Calculated properties

Calculations on Na2Y3AgTe6 (C2/m) with r2SCAN+rVV10 yield a net magnetization of 0.00 μ_B/atom.

Calculations on B₄N₂O₃ (Cm, monoclinic) with r2SCAN yield a net magnetization of 0.00 μ_B/atom.

With r2SCAN, we obtain for tantalum molybdenum nitride (Ta₃Mo₈N₁₈) (Amm2, orthorhombic) a net magnetization of 0.00 μ_B/atom.

With r2SCAN+rVV10, we obtain for the Sr-Ag-Au compound SrAg₂Au₄ (I4/mmm, tetragonal) a net magnetization of 0.00 μ_B/atom.

With r2SCAN, we obtain for Al₂I₃P (I4̄2d, tetragonal) a net magnetization of 0.00 μ_B/atom.

With LDA, we obtain for Mg2Sc2Zr6C3N7 (Cmmm) a net magnetization of 0.00 μ_B/atom.

Calculations on Cd₂In₄N₇Ni₂₁Sb (P4/mmm, tetragonal) with r2SCAN yield a net magnetization of 0.00 μ_B/atom.

With r2SCAN+U, we obtain for Mg3NiO4 (P4/m) a net magnetization of 0.00 μ_B/atom.